Calculated properties

When Al7Ni (space group I4/mmm) is calculated with MACE-MPA-0 (machine-learned potential), the bulk modulus K is 98 GPa.

When α-lithium aluminium oxide (space group R-3m) is calculated with DFT-PBE, the bulk modulus K is 141 GPa.